wurtzite GaN with Li on 2.08% of the cation sites and Ti on 4.17% of the cation sites, stress-free, one quasi-random Ga45Ti2LiN48 cell; r²SCAN (remark: not checked against measurements); k_t^2 1.6 %
Mg and Si co-doped wurtzite AlN (4.17% and 4.17% of cation sites, respectively), zero pressure, one Al44Mg2Si2N48 SQS; r²SCAN (remark: the same calculation in r2SCAN+rVV10 missed its lab check); k_t^2 6.4 %
wurtzite GaN with Gd on 8.33% of the cation sites, (0001) film at -3% biaxial strain, one quasi-random Ga44Gd4N48 cell; LDA (remark: not checked against measurements); k_t^2 0.8 %
wurtzite GaN containing 33.3 at.% gadolinium relative to total cations, (0001) film, equibiaxial strain 0%, one SQS realization, cell contents Ga32Gd16N48; LDA (remark: not checked against measurements); k_t^2 8.6 %
GaN (wurtzite, P6_3mc), (0001) film, biaxial in-plane strain of -3%; GGA-PBEsol (remark: not checked against measurements); k_t^2 0.5 %
wurtzite Al0.83Sc0.17N containing 12.5 at.% lutetium relative to total cations, zero pressure, one Al34Sc8Lu6N48 SQS; r²SCAN (remark: the same calculation in r2SCAN+rVV10 missed its lab check); k_t^2 16.2 %
wurtzite AlN with Mg on 16.7% of the cation sites and Ti on 16.7% of the cation sites, (0001) film at 0% biaxial strain, one quasi-random Al32Mg8Ti8N48 cell; r²SCAN+rVV10 (remark: this method missed its lab check); k_t^2 11.9 %
wurtzite AlN containing 16.7 at.% boron relative to total cations, (0001) film, equibiaxial strain -1%, one SQS realization, cell contents Al40B8N48; GGA-PBEsol (remark: the same calculation in r2SCAN+rVV10 missed its lab check; functionals disagree widely); k_t^2 2.9 %